| Compound | Symmetry | System | Theory | Remark | Result |
|---|---|---|---|---|---|
| AgSb | Fm-3m, cubic | - | LAK | - | mean density of states in a window of roughly ±0.2 eV centred on E_F 0.556 states/eV per atom; Fermi velocity averaged over the Fermi surface 10.54 10⁵ m/s |
| AuPd3 | I4/mmm, tetragonal | - | AM05 | - | mean density of states in a window of roughly ±0.2 eV centred on E_F 1.602 states/eV per atom; Fermi velocity averaged over the Fermi surface 2.474 10⁵ m/s |
| NbMoSeTe3 | P3m1, trigonal | -1.5% (0001) biaxial strain | r2SCAN meta-GGA | - | mean density of states in a window of roughly ±0.2 eV centred on E_F 0.261 states/eV per atom; spin polarization ratio near the Fermi energy -30.65 %; maximum local spin moment 0.548 μB |
| CoNiCuSn2 | P3m1 | - | HISS | - | mean density of states in a window of roughly ±0.2 eV centred on E_F 0.345 states/eV per atom |
| ordered Au2AgZn0.5Cd0.5 | I4/mmm, tetragonal | uniaxial [110] strain of +3%, laterally clamped | HSE03 | - | mean density of states in a window of roughly ±0.2 eV centred on E_F 0.237 states/eV per atom; strain energy E_s 6.663 meV per atom; tension-positive uniaxial stress 3.811 GPa |
| Y2Cu2Te | P-6m2 | - | r2SCAN+SOC | - | mean density of states in a window of roughly ±0.2 eV centred on E_F 0.603 states/eV per atom |
| beta-Sn | I41/amd, tetragonal | -2% (110) biaxial strain | GGA-PBEsol | - | mean density of states in a window of roughly ±0.2 eV centred on E_F 0.461 states/eV per atom; Fermi velocity averaged over the Fermi surface 13.05 10⁵ m/s; orientationally averaged unscreened plasma frequency 9.325 eV; mean ρ_0 × λ over crystal directions 8.047 10⁻¹⁶ Ω m²; strain energy E_s 7.317 meV per atom; mean in-plane stress (negative in compression) -2.111 GPa |
| PdTe2 | Pnnm, orthorhombic | - | r2SCAN+SOC | - | mean density of states in a window of roughly ±0.2 eV centred on E_F 0.522 states/eV per atom |
| Cr2SiMoC4 | P3m1, trigonal | - | r2SCAN+SOC | - | mean density of states in a window of roughly ±0.2 eV centred on E_F 0.357 states/eV per atom; maximum local spin moment 2.214 μB; maximum on-site orbital magnetic moment (absolute value) 0.021 μB |
| Ti2BN | Cmcm | +2.25% shear strain between [100] and [010] | r2SCAN meta-GGA | - | mean density of states in a window of roughly ±0.2 eV centred on E_F 0.344 states/eV per atom; strain energy E_s 2.225 meV per atom; shear stress 3.268 GPa |
| TaGa | Cmmm, orthorhombic | - | WC | doubtful | mean density of states in a window of roughly ±0.2 eV centred on E_F 0.358 states/eV per atom |
| Li7Zn | Fm-3m, cubic | - | MS2 | - | mean density of states in a window of roughly ±0.2 eV centred on E_F 0.472 states/eV per atom |